We ran r2SCAN ΔSCF on r2SCAN+rVV10 geometries on a surface Hf atom (bonded to 6 O, and to Cl of the adsorbate; 1.4 Å below the adsorbate-free surface's top heavy atom; Hf-O 2.10 to 2.19 Å, Hf-adsorbate Cl 2.67 Å) beside the adsorbed product of the step SiCl3* → SiCl2* + Cl* (earlier: Si2Cl6 dissociates at its bond to SiCl3; SiCl3 = trichlorosilyl) on clean monoclinic HfO₂(1̄11) slab (adsorbed at a surface density of 0.76 × 10¹⁴ per cm²) (remark: its lab check passed, but had no case like this; its calibration, in a metal, may not carry over; the product may have lower forms; less sure for a transition metal in a compound) and found that its Hf 4f7/2 BE (vs. E_vac of the adsorbate-free surface, one-point calibration to experiment) is 22.04 eV.